Co2STe (space group P-4m2) was studied in DFT-PBEsol, where its energy of formation equals -0.2 eV/atom.

MgZnCdSe3 (magnesium zinc cadmium selenide) (space group P1) was studied in DFT-PBEsol, where its lowest optical phonon at the zone centre (negative if imaginary) equals 41.18 cm⁻¹, its mean electronic relative permittivity equals 6.443 and its long-wavelength refractive index (mean over directions) equals 2.538.